{"compound": "TaIr3(100) [Pm-3m] on a TaRuSb(100) [F-43m] substrate", "method": "r2SCAN+rVV10 with HSE06 band edges", "remark": "this method failed a lab check: a barrier's change between two metals on one substrate", "n-type Schottky barrier height [eV]": 0.71, "p-type Schottky barrier height [eV]": 0.54}
{"compound": "molybdenum disilicide-type WSi2(110) covered by Tl(0001)", "method": "r2SCAN+rVV10", "interfacial work of separation [J m-2]": 1.42, "adhesion energy W_ad (capped at twice the metal's surface energy) [J m-2]": 0.94, "contact angle [°]": 0, "interfacial separation [Å]": 2.64}
{"compound": "La2O3(110) [Ia-3] grown on BaSnO3(110) [Pm-3m]", "method": "r2SCAN+rVV10 with HSE06 band edges", "valence band discontinuity ΔE_v (positive if higher in the film) [eV]": 1.28, "conduction band discontinuity ΔE_c (positive if higher in the film) [eV]": 3.61}
{"compound": "Fm-3m Ag(100) on Pn-3m SiC2N4(100)", "method": "r2SCAN+rVV10", "shortest interatomic distance across the interface [Å]": 2.27, "interface dipole Δ [eV]": -2.30}
{"compound": "Ca(111) on YOF(0001) (rhombohedral oxyfluoride structure)", "method": "r2SCAN+rVV10 with HSE06 band edges", "n-type Schottky barrier height [eV]": 1.23}
{"compound": "ZrSi2(010) [Cmcm] on a CdTe(110) [F-43m] substrate", "method": "r2SCAN+rVV10 with HSE06 band edges", "remark": "this method failed a lab check: a barrier's change between two metals on one substrate", "n-type Schottky barrier height [eV]": 0.20, "p-type Schottky barrier height [eV]": 1.09}
{"compound": "W(100) [Pm-3n] on a CaMgC2O6(10-14) [R-3] substrate", "method": "r2SCAN+rVV10 with HSE06 band edges", "remark": "this method failed a lab check: a barrier's change between two metals on one substrate", "n-type Schottky barrier height [eV]": 2.61, "p-type Schottky barrier height [eV]": 4.58}
{"compound": "film of InGaP2(100) [P-4m2] [zincblende (110)] on GaAs(110) [F-43m]", "method": "r2SCAN+rVV10", "interfacial work of separation [J m-2]": 1.84, "shortest interatomic distance across the interface [Å]": 2.35, "interface dipole Δ [eV]": 0.18}
{"compound": "film of Zr3GeO8(101) [I-42m] on TiAl(101) [P4/mmm]", "method": "r2SCAN+rVV10", "remark": "carriers leaked into the film; this method missed its lab check", "film ε_∞,zz (z along the surface normal)": 4.88}
{"compound": "GaN(10-10) covered by Tl", "method": "r2SCAN with HSE06 band edges", "remark": "this method failed its lab check", "n-type Schottky barrier height [eV]": 1.09, "p-type Schottky barrier height [eV]": 2.06}
{"compound": "crystalline Nb3TiN4 on amorphous HfSiO4", "method": "r²SCAN", "remark": "a learned potential made the glass; this method failed its lab check", "effective work function [eV]": 3.897}
{"compound": "film of Mo3Si(111) [Pm-3n] on Mg(0001) [P63/mmc]", "method": "r2SCAN+rVV10", "interfacial work of separation [J m-2]": 2.60, "shortest interatomic distance across the interface [Å]": 2.72, "Φ(film) − Φ(substrate) [eV]": 0.21}
{"compound": "ZrTe(11-20) [P-6m2] on a BN(0001) [P63/mmc] substrate", "method": "r2SCAN+rVV10 with HSE06 band edges", "remark": "this method failed a lab check: a barrier's change between two metals on one substrate", "n-type Schottky barrier height [eV]": 2.35, "p-type Schottky barrier height [eV]": 3.17}
{"compound": "crystalline Nb on amorphous ZrO2 with 2 O/nm² between them", "method": "r2SCAN with HSE06 band edges", "remark": "a learned potential made the glass; doubtful", "p-type Schottky barrier height [eV]": 4.106}
{"compound": "c-BN(001) covered by NiGa", "method": "r²SCAN", "interfacial energy per unit area (γ_int) [J m-2]": 4.42}
{"compound": "Co(0001) on RuO2(110) (rutile structure)", "method": "r2SCAN+rVV10", "remark": "this method failed its lab check", "interfacial work of separation [J m-2]": 2.43, "adhesion energy W_ad (capped at twice the metal's surface energy) [J m-2]": 2.43, "contact angle [°]": 93}